When Co3Ru2 (space group C2/m, no. 12) is calculated with DFT-PBEsol (remark: without LO-TO splitting), the highest-frequency Γ mode without LO–TO splitting is 262 1/cm.